DFT results

According to r²SCAN+rVV10, the reaction O-H* + Ru(tmm)(CO)3 → O-Ru(CO)3(tmm·H)* (Ru(tmm)(CO)3 = tricarbonyl(trimethylenemethane)ruthenium) at a full inhibitor layer of trimethoxy(phenyl)silane (bound by SiPh(OMe)3 + H* → SiC8H11O2* + CH4O; 2.1 per nm²), less one molecule per cell, on a-SiO2 slab with 4.1 surface OH per nm² (1.45 nm² of surface per supercell) (remark: not checked against measurements; one patch of a glass that a learned potential made; the reference layer relaxed to a lower form; the slab has a lower form) has a reaction energy (from the separated reactants to the adsorbed products) of -0.62 eV.

According to r²SCAN+rVV10, the reaction Hf(NMe2)4 → C8H23HfN4* + H* (by C-H scission; Hf(NMe2)4 = tetrakis(dimethylamido)hafnium) at a full inhibitor layer of butyl(dimethylamino)dimethylsilane (bound by SiMe2(nBu)(NMe2) → SiC8H20N* + ½ H2; 1.3 per nm²), less one molecule per cell, on bare Cu(111) (1.48 nm² cell) (remark: not checked against measurements; no path to this product was searched) has a reaction energy (from the separated reactants to the adsorbed products) of -1.17 eV.

According to optB88-vdW//rev-vdW-DF2, H loss from CH3CH2CH* to give CH3CH2C* and H* on the Si-terminated (210) facet of TiSi (axis convention b < c < a) (remark: not checked against measurements) has a reaction energy (each species adsorbed separately) of 0.40 eV.

According to HSE06-D3(BJ)//r²SCAN+rVV10, the reaction SiH2* → Si* + H2(g) (elimination from an adsorbed fragment; the group's H leaves with one of its own H atoms) bridging neighbouring atoms of two dimers in one row (Ge and Ge) on otherwise clean Ge(001)-2×1 (2.56 nm² cell) (remark: not checked against measurements) has a reaction energy (to the separated products) of 1.17 eV, a reaction energy (to the adsorbed products, before desorption) of 1.06 eV and a desorption energy of the gaseous product of 0.11 eV.

According to r²SCAN+rVV10//rev-vdW-DF2, CH3C(CH3)C(CH3)CH3* dissociation to CH3C(CH2)C(CH3)CH3* + H* at the (10-15) surface of ruthenium (remark: not checked against measurements) has a reaction energy (each species adsorbed separately) of -0.68 eV.

According to r²SCAN+rVV10//rev-vdW-DF2, the dissociation of SiClN(C(CH3)(NCH3))(CH3)* into Me-amd* and SiCl* on the Si-terminated (011) surface of MnP-type RhSi (axes b < a < c) (Me-amd: N,N'-dimethylacetamidinate) (remark: not checked against measurements) has a reaction energy (each species adsorbed separately) of 0.53 eV.

According to RPBE//rev-vdW-DF2, CH2CHC* → CH2* + CHC* on Co/Si-terminated CoSi(100) (remark: not checked against measurements) has a reaction energy (each species adsorbed separately) of 0.67 eV.

According to RPBE//rev-vdW-DF2, SiH2Cl2_ads → SiH2Cl_ads + Cl_ads on silicon-terminated TiSi2(111) with the C54 structure (remark: not checked against measurements) has a reaction energy (each species adsorbed separately) of -0.28 eV.

At the RPBE//rev-vdW-DF2 level, SiClOCH3* → CH3O* + SiCl* on Si-terminated NbSi2(10-12) (remark: not checked against measurements) shows a reaction energy (each species adsorbed separately) of -0.61 eV.

At the r²SCAN+rVV10//rev-vdW-DF2 level, Mo(CH2CHCH2)4* dissociation to Mo(CH2CHCH2)3(CH2CHCH)* + H* at the (110) surface of molybdenum (remark: this method puts whole depositions too far uphill) shows a reaction energy (each species adsorbed separately) of -4.67 eV.

At the HSE06-D3(BJ)//r²SCAN+rVV10 level, the reaction Cl* + H* → HCl(g) (recombinative desorption) at the two atoms of one dimer (Si-Cl and Ge-H) on otherwise H-covered Si(001)-2×1 (2.36 nm² cell) (remark: not checked against measurements) shows a reaction energy (to the separated products) of 2.66 eV.

At the HSE06-D3(BJ)//r²SCAN+rVV10 level, the reaction O-H* + SiMe3(NMe2) → O-SiMe3* + HNMe2 (first ligand exchange) on hydroxylated monoclinic HfO2(-111), with 2.3 terminal OH, 2.3 bridging OH and 2.3 H2O per nm² (1.31 nm² cell) (remark: not checked against measurements; the by-product is still bonded) shows a reaction energy (from the separated reactants to the adsorbed products, before desorption) of -0.42 eV.

According to RPBE//r²SCAN+rVV10, the etch step *IrO + *O → IrO2(g) (the Ir is an adatom, and takes O from the terrace) on Ir(111) with 1.0 O/nm² on the terrace (periodic surface cell, 1.02 nm² in area) (remark: not checked against measurements; a structure isn't fully relaxed) has a reaction energy (to the adsorbed product in its lowest form found) of 0.11 eV.

At the r²SCAN+rVV10//rev-vdW-DF2 level, the reaction CH2NH2* → CHNH2* + H* on Ru/Si-terminated CsCl-type RuSi(110) (remark: not checked against measurements) shows a reaction energy (each species adsorbed separately) of 0.34 eV.

According to optB88-vdW//rev-vdW-DF2, *IrF5 + *AlH3F → *IrHF5 + *AlH2F on the mixed Al/Ir-terminated IrAl(110) surface (remark: this method puts whole depositions too far uphill; a bond is so stretched that an adsorbate may be little more than its pieces) has a reaction energy (each species adsorbed separately) of 0.64 eV.

According to rev-vdW-DF2, the reaction Al(CH3CH(CH2)CH3)3Cl* + TiCl3* → Al(CH3CH(CH2)CH3)2Cl* + Ti(CH3CH(CH2)CH3)Cl3* on Al-terminated γ-TiAl(110) (remark: this method puts whole depositions too far uphill) has a reaction energy (each species adsorbed separately) of -0.66 eV.